Simulation summary

When Sn on Hf's site next to Sn on Hf's site in monoclinic HfO2 (P21/c) (charge +1, spin 1/2, about C1 symmetry, nucleus: Sn with 6 O at 2.03 to 2.20 Å, part of the defect, 3.88 Å from the atom with the most spin) is calculated with DD-PBE0 on HSE06 geometries (remark: the isotropic part lacks core polarization), the isotropic ¹¹⁹Sn hyperfine coupling constant A_iso is 18.0 MHz and the axial component b of the tin-119 hyperfine tensor (A∥ = A_iso + 2b) is 0.45 MHz.

When Tc_{Sn} in cassiterite (tin dioxide) (charge 0, spin 3/2, about D2h symmetry, nucleus: Sn with 6 O at 2.06 to 2.07 Å, 3.71 Å from the atom with the most spin, mean of 4 alike, the lower in isotropic coupling's size of 2 such) is calculated with PBEsol on HSE06 geometries (remark: the isotropic part lacks core polarization), the isotropic ¹¹⁹Sn hyperfine coupling constant A_iso is -52.8 MHz and the axial component b of the tin-119 hyperfine tensor (A∥ = A_iso + 2b) is -1.78 MHz.